Computed values

According to r²SCAN+U, Sr3PbMn4O10 in Pmn21 (remark: with spin-orbit coupling) has an energy above competing phases of 35 meV/atom.
At the DFT-r2SCAN level, Sc4Ti9C11 in C2/m (remark: the magnetic order is undecided) shows a net moment of 0.07 μB/atom.
According to DFT-HSE06, CuAlSeS in I212121 has a computed band gap of 2.64 eV.
At the r²SCAN+rVV10 level, In4Al4SbAs7 in P2221 shows an energy of formation of -0.44 eV/atom.
At the DFT-r2SCAN level, Ta3Sb5O16 in P1 shows a net moment of 0.00 μB/atom.
According to DFT-r2SCAN, the (10-1) surface of Li2Hf6Os5Cu2Sb6 in C2 has a surface energy of 1.65 J/m2.
According to DFT-PBEsol, MgPt3In5Te in Fmm2 has a net moment of 0.00 μB/atom.
At the DFT-HSE06 level, NaBa3CaSiS4 in I-4 shows a computed band gap of 2.13 eV.
At the DFT-r2SCAN level, NaCdP in Pnma shows a shear modulus of 27 GPa and a Young's modulus of 68 GPa.
At the r²SCAN+rVV10 level, LiBe2InTe4 in I-42m shows a net moment of 0.00 μB/atom.
According to DFT-HSE06, Ga5IrSi3O15 in P21/m has an energy of formation of -2.14 eV/atom.
According to DFT-r2SCAN, TiMoN2 in P-6m2 has a volume of 9.8 Å³/atom.
According to DFT-r2SCAN, MgMnO4 in P-1 has a bulk modulus of 62 GPa.
At the HSE06+D3 level, HfTi6S14 in R-3 shows a net moment of 0.00 μB/atom.
According to DFT-r2SCAN, CoSi in Pnma has a density of 6.29 g/cm³, an energy above competing phases of 53 meV/atom and a cohesive energy of 5.12 eV/atom. As measured, CoSi (P213) has a density of 6.58 g/cm³.
According to PBE0, EuAl35ON35 in P3m1 has a density of 3.49 g/cm³ and an energy above competing phases of 54 meV/atom.